Computed values

compound  space group  system  theory  remark  result
orthorhombic ReCs3O4  #44  -  HSE06  -  a 6.653 Å; b-axis lattice constant 9.522 Å; c-axis length 6.440 Å
Fe2SnBiO6  R3  Ru substituting for Fe (3-fold site), 1 in 8  HSE06  not the ground state  substitutional energy 2.11 eV
WIrO4  Cmmm  -  optB88-vdW  -  N(E) within ~0.4 eV of EF 0.304 states/eV per atom
tetragonal In2AgPTe2  #119  -  vdW-DF-cx  -  atomic volume 31.4 Å3/atom
L11 CuAu  -  -  r2SCAN+SOC  -  N(E) within ~0.2 eV of EF 0.299 states/eV per atom; average Fermi velocity 11.16 10⁵ m/s
(010) monoclinic Ru2Ag3LiO6 surface  #12  8.9 Å thick  HSE06  -  E_vac − EF 4.72 eV
MgSc2Pd3  P4/mmm  -  MACE-MPA-0 (machine-learned potential)  -  atomic volume 17.5 Å3/atom
(100) orthorhombic NiTiAs surface  #62  12.3 Å thick  PBEsol  -  calculated bandgap energy 0.00 eV
(110) monoclinic Sr4O3F2 surface  #12  10.2 Å thick  PET-OMat-S (machine-learned potential)  -  surface energy σ 1.06 J/m^2
CdHg2S3  Cmc21  Cu substituting for Hg, 1 in 12  HISS  doubtful  calculated largest spacing between adjacent energy levels near the Fermi level 0.703 eV; calculated gap between the highest occupied and lowest unoccupied levels 0.703 eV; net spin magnetization integrated over the cell 1 μB
triclinic BiY6As2S3  #2  neutral As on the S site (site 1 of 2), 36-atom simulation cell  optB88-vdW  -  N(E) within ~0.4 eV of EF 0.323 states/eV per atom
orthorhombic InMgPd6  #65  -  PBEsol  -  isotropic aggregate VP 4.652 km/s; polycrystalline transverse sound velocity 2.165 km/s; Debye temperature from elastic constants 292.2 K
(110) orthorhombic Sn2PbS2Se surface  #36  5.7 Å thick  LDA  -  calculated minimum direct band gap 1.682 eV
D019 SnMn3  -  Si at the Sn position, 1 out of 6  SevenNet-0 (machine-learned potential)  -  substitutional energy -1.46 eV
SnZrBr6  R-3  -  rMS-RPBEl  doubtful: it includes the strain energy of another functional's geometry  E_form -1.08 eV/atom
hexagonal Ga2Co3Ca  #191  -  PBEsol+DMFT  -  largest long-lived d-shell local moment in the paramagnetic state 0.558 μB; largest instantaneous d-shell magnetic moment 1.463 μB
(110) tetragonal GaRuMg surface  #107  13.5 Å thick  LDA  doubtful: it includes the strain energy of another functional's geometry  surface energy σ 1.71 J/m^2
trigonal Be2MgN2  #164  neutral vacancy on the Mg sublattice, 45-atom simulation cell  HSE06  -  calculated largest spacing between adjacent energy levels near the Fermi level 5.502 eV; calculated gap between the highest occupied and lowest unoccupied levels 0.000 eV; maximum local spin moment 0.000 μB
cubic Rh6Mn2B  #225  -  HSE06  -  N(E) within ~0.4 eV of EF 0.583 states/eV per atom; spin polarisation near the Fermi level -0.64 %; maximum local spin moment 4.405 μB
LaPdIn4  Cmcm  (110) surface, 4.4 Å film  HISS  doubtful: it includes the strain energy of another functional's geometry  surface energy σ 0.95 J/m^2
trigonal Cr2Ta4C3  #156  Hf at the Ta position (site 4 of 4), 1 out of 16  WC  -  N(E) within ~0.4 eV of EF 0.465 states/eV per atom
(100) orthorhombic CaBaGe surface  #62  17.0 Å thick  r2SCAN  -  conduction band minimum below the vacuum level 3.64 eV
cubic ZnRhRuV  #216  -  PBEsol  -  wavenumber of the lowest-lying optical phonon at the Brillouin zone centre (negative if imaginary) 183.4 cm-1
hexagonal MgB2  -  Ni at the Mg position, 1 out of 8  LDA  -  N(E) within ~0.4 eV of EF 0.240 states/eV per atom
U2BiN2  I4/mmm  (101) surface, 3.7 Å film  LDA  -  magnetic moment 0.60 μB/atom
(10-11) hexagonal SnV surface  #191  7.6 Å thick  LDA  doubtful: it includes the strain energy of another functional's geometry  surface energy σ 1.89 J/m^2
In7Te10  R32  Mo substituting for In (site 1 of 3), 1 in 14  rVV10  -  net spin magnetization integrated over the cell 0.995 μB; maximum local spin moment 0.849 μB
monoclinic WNb3SeTe7  #8  Sb at the Nb position (site 2 of 3), 1 out of 9  rVV10  -  N(E) within ~0.4 eV of EF 0.639 states/eV per atom
LiAlSe2  I-42d  (110) surface, 10.3 Å film  HSEsol  -  conduction band minimum below the vacuum level 3.22 eV
tetragonal Ti2GeO6  #136  Sb at the Ti position, 1 out of 8  HSE06  doubtful  net spin magnetization integrated over the cell 1 μB
monoclinic Y2C3N6  #12  -  HSE06  -  calculated largest spacing between adjacent energy levels near the Fermi level 3.572 eV; calculated gap between the highest occupied and lowest unoccupied levels 3.572 eV
monoclinic Li4SeO5  #15  S at the Se position, 1 out of 4  r2SCAN  -  a 8.607 Å; b-axis lattice constant 5.693 Å; c-axis length 7.732 Å; average distance from the impurity site to the 5 nearest atoms 1.611 Å; per-atom volume change ΔV/V0 -1.940 %